Calculated properties

[r²SCAN with semicore states] amorphous indium gallium zinc oxide with an atomic ratio of In:Ga:Zn = 1:2:1, O atom (bonded to 2 In and 2 Ga at 1.91 to 2.38 Å), undefected host, quenched structure no. 5 (remark: such values missed their lab check; a learned potential made the glass): ¹⁷O quadrupole coupling constant (C_Q) = 3.94 MHz
[r²SCAN+rVV10] α-cristobalite SiO2(101) surface with 4.9 single silanol groups per nm², band of the O-H stretch of hydrogen-bonded OH bonded to Si (one mode per cell) at the reacting site before the step O-HfCl3* + HCOOH → O-HfCl2(O2CH)* + HCl (earlier: HfCl4 binds at O-H and loses Cl as HCl), A_cell = 1.6 nm² (remark: such values missed their lab check in r2SCAN+rVV10; rough for a hydrogen-bonded group): band position with Morse anharmonic correction = 3417 cm-1
[LDA] Y/P-codoped HfO2 in the antipolar Pbca phase, 9.38 cation% Y and 9.38 cation% P, σ = 0, single SQS configuration, Hf26Y3P3O64 (remark: not checked against measurements): theoretical E_gap (counting any defect levels) = 3.76 eV
[harmonic transition-state theory on r²SCAN+rVV10//rev-vdW-DF2] the reaction MoHCp(CO)3* + O* → MoH(cyclo[CCHCHCHCH])(CO)3* + OH* on Mo(110) precovered with 11.4 O per nm², 1.75 nm² cell (remark: the same calculation in rev-vdW-DF2 missed its lab check on clean surfaces' barriers; a bond is so stretched that an adsorbate may be little more than its pieces; it may split as it lands; the layer rearranges into a lower form than its reference; the layer has a lower arrangement that the search missed; the barrier may be far too high, as the path may not begin at the reactant's lowest pose; the layer rearranges into a higher form than its reference, and a lower one may exist; may be too fast, as any rise to the separated fragments isn't counted): log10(k_f/s⁻¹) at 200 °C, per site at unit coverages = -13.6, log10(k_f/s⁻¹) at 300 °C, per site at unit coverages = -9.1, log10(k_f/s⁻¹) at 400 °C, per site at unit coverages = -5.9
[PBEsol on r²SCAN geometries] an extra Rh atom in amorphous ZrO2, charge +2, Fermi level at mid-gap, mean over cells' lowest sites (remark: not checked against measurements; a learned potential made the glass): solution energy with respect to elemental bulk Rh = 1.91 eV, E_sol (ref. free Rh atom) = -4.76 eV
[ωB97M-V//ωB97X-D3(BJ)] reactant complex of the gas-phase ligand exchange PtH2(MeCp)(CH3) + AlH3 → PtH3(MeCp) + AlH2(CH3), in the singlet electronic state (remark: not checked against measurements): H_rel (298 K, separated reactants as zero) = -57.0 kJ mol⁻¹
[PW6B95-D3(BJ)//ωB97X-D3(BJ)] the gas-phase abstraction YCl3 + CH3 → YCl2 + CH3Cl (remark: the same calculation in ωB97M-V missed its lab check on activation energies; the saddle lies below the separated products): ΔH‡ (298 K, doublet path, vs. separated reactants) = 116.0 kJ mol⁻¹
[G0W0@ωB97X-D3(BJ)//ωB97X-D3(BJ)] gaseous LiCp, name: (cyclopentadienyl)lithium: BE of occupied level 1 (levels counted from the highest, degeneracies grouped) = 8.1 eV
[r²SCAN ΔSCF on r²SCAN+rVV10 geometries] bare Al(111), C atom (bonded to O and Co; one of 2 alike) of intact adsorbed CoCp(CO)2, coverage 0.91 per nm² (remark: not checked against measurements; partly dissociated, with a bond stretched by over 18%): C 1s binding energy plus the adsorbate-free surface's work function, minus the 1s binding energy of C bonded to O and Co in gas-phase CoCp(CO)2 = -2.60 eV, initial-state part of the C 1s shift (relative to C bonded to O and Co in gaseous CoCp(CO)2, after adding the adsorbate-free surface's work function) = 0.01 eV, final-state (screening) part of the C 1s shift (relative to C bonded to O and Co in gaseous CoCp(CO)2, after adding the adsorbate-free surface's work function) = -2.61 eV
[r²SCAN on HSE06 geometries] monoclinic HfO2 (P21/c), Rh on Hf's site, charge +1, spin 1, about C1 symmetry, nucleus: O with 1 Rh at 2.14 Å and 3 Hf at 2.17 to 2.37 Å, 2.14 Å from the atom with the most spin (remark: in a test radical the isotropic part was over 25% off the all-electron value): Fermi contact hyperfine coupling a_iso of ¹⁷O = -3.74 MHz, A_dip(¹⁷O) (A∥ = A_iso + 2A_dip) = -3.68 MHz
[HSE06 + one-dimensional multiphonon theory] β-gallium oxide, C atom occupying an O lattice site neighboring the H interstitial, O sublattice position coordinated by 3 Ga atoms, mean separation 1.91 Å, total spin magnetization 0 μB (charge state +3), 1 μB (charge state +2), metastable state of the +3 defect (remark: it has rearranged away from the named sites; one charge is never the lowest (negative U); from an extrapolated curve; other routes probably dominate; such values missed their lab check badly, and real capture can be far faster): electron capture cross-section σ_n at 300 K via direct multiphonon emission, defect charge q = +3 before capture = 1.8e-15 cm², electron capture cross-section σ_n at 150 K via direct multiphonon emission, defect charge q = +3 before capture = 1.7e-15 cm², electron capture cross-section σ_n at 450 K via direct multiphonon emission, defect charge q = +3 before capture = 2e-15 cm², nonradiative electron capture coefficient at 300 K, direct multiphonon emission, for a center initially in charge state +3 = 4e-08 cm³/s, activation energy of the electron capture cross-section near 300 K, charge state +3 = 0.01 eV
[r2SCAN] amorphous indium gallium zinc oxide with an atomic ratio of In:Ga:Zn = 2:1:2, 12 non-hydroxyl O atoms (those within 4 Å of the defect) at interstitial H (charge +1; as a hydroxyl; nearest metals Ga at 2.5 Å, Ga at 2.5 Å, Zn at 2.6 Å, In at 2.7 Å and In at 2.7 Å) (remark: not checked against measurements; a learned potential made the glass; includes a lasting rearrangement of the glass; without the cell's charged background, about 0.2 eV higher per unit of positive charge): average initial-state O 1s core-level binding energy shift relative to the same atoms in the defect-free structure = -0.13 eV